Calculated properties

Crystal  Case  Theory  Remark  Result
bare W(110) slab  reaction iPrOH → C3H7O* + H* (by C-H scission; iPrOH = isopropanol), 1.13 nm² cell, gas at 10 Pa  transition-state theory on r2SCAN+rVV10  this method missed its lab check on sticking probabilities; a lower path may exist; with estimated vibrations  log10 of the prefactor of the reaction from the adsorbed state in s⁻¹ (250 °C) 12.4; log10 of the rate constant of the reaction from the adsorbed state in s⁻¹ (250 °C) 7.7
bare Ru(0001) slab  reaction Ru(C6H6)(chd) → Ru(chd)* + C6H6* (Ru(C6H6)(chd) = (benzene)(1,3-cyclohexadiene)ruthenium) at a full inhibitor layer of acetylacetone (enol) (bound by Hacac → C5H7O2* + ½ H2; 2.5 per nm²), 1.57 nm² cell, gas at 10 Pa  transition-state theory on r2SCAN+rVV10  not checked against measurements; an upper limit; from a constrained structure, not a true saddle; the final products' energy is unknown; the inhibitors move aside, over an unknown barrier; the true top may be higher; with estimated vibrations  log10 of the net rate per site in s⁻¹, ignoring competing reactions (150 °C) -21.0; log10 of the net rate per site in s⁻¹, ignoring competing reactions (250 °C) -17.4; log10 of the net rate per site in s⁻¹, ignoring competing reactions (350 °C) -14.9
SrZrO₃ (perovskite)  (111) film at +2% biaxial strain, space group P21/c, pseudocubic axes a ≤ b ≤ c  DFT (LDA)  the same calculation in r2SCAN+rVV10 missed its lab check; r2SCAN+rVV10 missed a lab check of how strain shifts anatase's soft mode  soft-mode frequency along a 143 cm-1; soft-mode frequency along b 143 cm-1; soft-mode frequency along c 112 cm-1; soft-mode share of the ionic permittivity along a 0.12; soft-mode share of the ionic permittivity along b 0.12; soft-mode share of the ionic permittivity along c 0.32
low-density amorphous InGaZnO₄ (5.24 g/cm³)  Ga atom (bonded to 4 O at 1.82 to 1.87 Å) (the higher in coupling of 2 such), defect-free, quenched sample 6  LAK on r2SCAN geometries  such values missed their lab check; a learned potential made the glass  quadrupole coupling C_Q of ⁷¹Ga 15.8 MHz
SiMe2(NMe2)2 adsorbed on bare CoSi2(111), ending in a Si-Co-Si trilayer  coverage 0.91 per nm², intact  rev-vdW-DF2  -  shortest bond from adsorbate N to surface Si 2.21 Å
the aqueous equilibrium [Zn(H2O)6]²⁺ + HS⁻ ⇌ [Zn(HS)(H2O)4]⁺ + 2 H2O  ligand, in any protonation state: sulfide  DLPNO-CCSD(T)/CBS//B3LYP-D4 plus ωB97M-V/SMD solvation with no outer waters  the same calculation in ωB97M-V/SMD missed its lab check; the method's mean absolute error on like measurements is 9.5 log units  log10 of the binding constant at 25 °C 15.2
hydroxylated (1̄11) face of monoclinic-phase ZrO₂ bearing 4.5 bridging OH groups per square nanometer  O atom (in C9H17N2O3Zr; bonded to O and C; one of 2 alike) of the adsorbed product of the step O-Zr(C5H5)(NMe2)2* + O3 → O-Zr(NMe2)2(C5H5O3)* (earlier: ZrCp(NMe2)3 binds at O-H and loses NMe2 as HNMe2), coverage 0.75 per nm²  HSE06 ΔSCF on r2SCAN+rVV10 geometries  its lab check passed, but had no case like this; the product may have lower forms; less sure, as electrons probably drifted into a level that the hole pulls down  core-level O 1s binding energy (from the vacuum level of the adsorbate-free surface, calibrated to one measured line) 538.20 eV; core-level O 1s binding-energy shift (relative to the substrate's own line) 3.57 eV
isolated neutral Ti–Cd diatomic system  lowest electronic state found, head-on collision, by centre-of-mass energy  scalar-relativistic PBE0  not checked against measurements  distance of closest approach (at 1000 eV) 0.602 Å; distance of closest approach (at 3000 eV) 0.4152 Å